DFT results

Calculations on the (010) surface plane of h-TiAl2 (12.2 Å slab) with GGA-PBEsol yield an electron work function of 4.30 eV.
With r²SCAN, we obtain for the (010) surface plane of RuTiO4 [Cmmm] (13.3 Å slab) (remark: doubtful) an electron work function of 6.06 eV.
With r2SCAN+D3(BJ), we obtain for a freestanding sheet of orthorhombic copper monotelluride (2 layers thick) an electron work function of 4.68 eV.
Calculations on the (10-10) surface plane of 2H-silver (9.9 Å slab) with GGA-PBEsol yield an electron work function of 4.53 eV. As measured, Ag (fcc, Fm-3m) has a work function of 4.3 eV.
Calculations on a (111) film of Cu (about 10 Å thick, with Pd for the outermost Cu) with GGA-PBE yield an electron work function of 5.20 eV.
With GGA-PBEsol, we obtain for the (100) surface plane of indium antimonide (InSb) [Imm2] (14.0 Å slab) an electron work function of 4.11 eV. In experiments on InSb (zinc blende, F-43m), the work function is 4.77 eV.
Calculations on the (11-20) surface of BiPd [P63/mmc] (4.3 Å film) with WC yield an electron work function of 3.74 eV.
With WC, we obtain for the (10-10) surface of ZrTa2C3 [P-3m1] (8.4 Å film) an electron work function of 4.51 eV.
Calculations on the (001) surface plane of CoPdSi2 [P2_1] (13.8 Å slab) with GGA-PBEsol yield an electron work function of 4.91 eV.
Calculations on a (110) slab of MgPd (thickness ≈ 9 Å, In substituted for the outermost Mg) with GGA-PBE yield an electron work function of 4.47 eV.
With GGA-PBEsol, we obtain for the (110) surface of NiCu [P4/nmm] (7.0 Å film) an electron work function of 4.84 eV.
Calculations on the (110) surface plane of Heusler Ni2MnSn (6.3 Å slab) with GGA-PBE yield an electron work function of 4.31 eV.
Calculations on the (100) surface of PtNiSi2 [Pmn21] (3.5 Å film) with GGA-PBEsol (remark: doubtful) yield an electron work function of 4.51 eV.
With DFT-LDA, we obtain for the (001) surface plane of Mg2Zn [C2/m] (7.1 Å slab) an electron work function of 3.27 eV.
Calculations on the (110) surface plane of MnFeCoNi [Pmm2] (4.0 Å slab) with DFT-LDA yield an electron work function of 4.29 eV.
With GGA-PBE, we obtain for the (100) surface of PtGe2 [Pnnm] (5.8 Å film) an electron work function of 4.49 eV.